Simulation summary

zircon-type thulium vanadate
functional: r²SCAN
crystallographic density Dx: 6.14 g/cm³
ΔE vs. competing phases: -149 meV atom⁻¹

trigonal Ni2Sn5 intermetallic in P-3m1, No. 164
functional: r²SCAN
crystallographic density Dx: 7.31 g/cm³
ΔE vs. competing phases: 74 meV atom⁻¹
cohesion energy: 3.70 eV/atom
DOS(EF): 0.39 per eV per atom

rhombohedral In31CmO48 in R-3, No. 148
functional: r²SCAN
crystallographic density Dx: 7.18 g/cm³
ΔE vs. competing phases: 10 meV atom⁻¹
cohesion energy: 4.57 eV/atom

orthorhombic rubidium metatitanate in Cmcm, No. 63
functional: r²SCAN
crystallographic density Dx: 3.53 g/cm³
ΔE vs. competing phases: 25 meV atom⁻¹
cohesion energy: 5.05 eV/atom

trigonal Ge4Te5 in P-3m1, No. 164
functional: r2SCAN+rVV10
crystallographic density Dx: 6.29 g/cm³
ΔE vs. competing phases: 27 meV atom⁻¹
cohesion energy: 3.21 eV/atom
DOS(EF): 0.58 per eV per atom

trigonal Sn2Cd3TeI6Br2 in P-3m1, No. 164
functional: r2SCAN+rVV10
crystallographic density Dx: 5.55 g/cm³
ΔE vs. competing phases: 25 meV atom⁻¹
cohesion energy: 2.45 eV/atom

ScZrTe2 in P-3m1
functional: r²SCAN
crystallographic density Dx: 6.57 g/cm³
ΔE vs. competing phases: 121 meV atom⁻¹
cohesion energy: 4.66 eV/atom
DOS(EF): 0.80 per eV per atom

triclinic TcTaSn15Zr7O48 in P1, No. 1
functional: r²SCAN
crystallographic density Dx: 6.54 g/cm³
ΔE vs. competing phases: 123 meV atom⁻¹
cohesion energy: 5.66 eV/atom

trigonal sodium tantalum nitride NaTa3N4 in P-3m1, No. 164
functional: r²SCAN
crystallographic density Dx: 11.56 g/cm³
ΔE vs. competing phases: 175 meV atom⁻¹
cohesion energy: 6.55 eV/atom
DOS(EF): 0.04 per eV per atom

Mg3AsP in P3m1
functional: r²SCAN
crystallographic density Dx: 2.94 g/cm³
ΔE vs. competing phases: 39 meV atom⁻¹
cohesion energy: 3.05 eV/atom

orthorhombic V6Mo5Ru intermetallic in Immm, No. 71
functional: r²SCAN
crystallographic density Dx: 8.69 g/cm³
ΔE vs. competing phases: -1 meV atom⁻¹
cohesion energy: 5.41 eV/atom
DOS(EF): 0.55 per eV per atom

tetragonal Sn8Cu2PdRhSb4 in I4/mmm, No. 139
functional: r²SCAN
crystallographic density Dx: 7.69 g/cm³
cohesion energy: 3.35 eV/atom
DOS(EF): 0.349 per eV per atom

orthorhombic strontium platinum oxide SrPt3O6 in Cmmm, No. 65
functional: r²SCAN
crystallographic density Dx: 10.33 g/cm³
ΔE vs. competing phases: 27 meV atom⁻¹
cohesion energy: 4.76 eV/atom

hexagonal Pd3AgSn4 intermetallic in P63/mmc, No. 194
functional: r²SCAN
crystallographic density Dx: 9.00 g/cm³
ΔE vs. competing phases: 42 meV atom⁻¹
cohesion energy: 3.86 eV/atom
DOS(EF): 0.41 per eV per atom

triclinic AgLu7Ge4O20 in P1, No. 1
functional: r²SCAN
crystallographic density Dx: 7.27 g/cm³
cohesion energy: 6.10 eV/atom

rhombohedral zinc metaborate in R-3, No. 148
functional: r²SCAN
crystallographic density Dx: 4.25 g/cm³
ΔE vs. competing phases: 85 meV atom⁻¹
cohesion energy: 5.87 eV/atom
observed: ZnB2O4 (phase not stated): density 4.2 g/cm³ (single crystal)